When orthorhombic TlPbBrCl2 [Cmcm] is calculated with r2SCAN+rVV10, the ρ is 6.01 g/cc, the signed distance to the hull of all other phases (positive above) is 41 meV/atom and the cohesive energy of the solid is 3.14 eV per atom.
We ran r²SCAN on rhombohedral TlO [R-3m] and found that its ρ is 11.01 g/cc, its signed distance to the hull of all other phases (positive above) is 39 meV/atom and its cohesive energy of the solid is 3.17 eV per atom.
We ran r2SCAN+rVV10 on Co(NH3)(NH2)Cl [P1] and found that its ρ is 2.39 g/cc, its signed distance to the hull of all other phases (positive above) is 51 meV/atom and its cohesive energy of the solid is 3.54 eV per atom.
When orthorhombic LiRuGe [Cmcm] is calculated with r²SCAN, the ρ is 7.54 g/cc, the signed distance to the hull of all other phases (positive above) is 1 meV/atom, the cohesive energy of the solid is 4.24 eV per atom and the total DOS at the Fermi energy is 0.29 per eV per atom.
When trigonal Ni2V2O7 (nickel(II) pyrovanadate) [P-31m] is calculated with r2SCAN+rVV10, the ρ is 3.74 g/cc and the cohesive energy of the solid is 5.71 eV per atom.
We ran r2SCAN+U on tetragonal MnTi2O4 [I4_1/a] and found that its ρ is 4.38 g/cc. Experimentally, MnTi2O4 (spinel, Fd-3m) has a density of 4.37 g/cm³ (pycnometry).
When hexagonal V6BAs2 [P-62m] is calculated with GGA-PBEsol, the ρ is 6.93 g/cc and the total DOS at the Fermi energy is 0.63 per eV per atom.
We ran r2SCAN+D4 on triclinic C6H3N2Br5 [P1] and found that its ρ is 2.80 g/cc and its signed distance to the hull of all other phases (positive above) is 387 meV/atom.
We ran GGA-PBEsol on trigonal Cs2Ta4O11 [P3m1] and found that its ρ is 7.70 g/cc.
When KBa2GdO4 [P-421c] is calculated with r2SCAN+rVV10, the ρ is 5.31 g/cc, the signed distance to the hull of all other phases (positive above) is 148 meV/atom and the cohesive energy of the solid is 5.39 eV per atom.
We ran HSEsol on orthorhombic PbHgIn2Se4 [I222] and found that its ρ is 7.84 g/cc and its signed distance to the hull of all other phases (positive above) is 145 meV/atom.
We ran r2SCAN+rVV10 on orthorhombic BaPt2O3 [Cmmm] and found that its ρ is 9.82 g/cc, its signed distance to the hull of all other phases (positive above) is 312 meV/atom and its cohesive energy of the solid is 5.01 eV per atom.